With transition-state theory on rev-vdW-DF2//r2SCAN+rVV10, we obtain for the etch step (*O)2Si(OH)2 + H2O(g) → (*O)Si(OH)3 + *OH (H2O breaking the Si-O back bond; once the site has reacted with 1 H2O) on α-quartz SiO2(10-10) with 7.6 × 10¹⁴ vicinal silanols cm⁻² (1.31 nm² surface cell) (remark: r2SCAN+rVV10 missed its lab check on barriers; a higher saddle may lie on the way) a log10 of the reaction rate per free site in s⁻¹ from the gas phase at 1 Torr and 25 °C of -16.8, a log10 of the reaction rate per free site in s⁻¹ from the gas phase at 1 Torr and 250 °C of -8.9, a log10 of the reaction rate per free site in s⁻¹ from the gas phase at 1 Torr and 600 °C of -4.6, a log₁₀[k(25 °C)/s⁻¹] for reaction from the adsorbed complex of -15.4, a log₁₀[k(250 °C)/s⁻¹] for reaction from the adsorbed complex of -3.6 and a log₁₀[k(600 °C)/s⁻¹] for reaction from the adsorbed complex of 2.7.